Computed values

Task: estimate the DFT-r2SCAN result for SrB2O4 (strontium metaborate) [No. 60].
Answer: density 3.34 g/cm³, energy above competing phases 7 meV/atom and cohesive energy 6.56 eV/atom

Task: estimate the r²SCANh result for Sr3WO6 (tristrontium tungstate) [No. 9].
Answer: electronic permittivity 3.80, lowest optical vibration at Γ -23 cm⁻¹ and highest vibration at Γ, with the longitudinal shift 854 cm⁻¹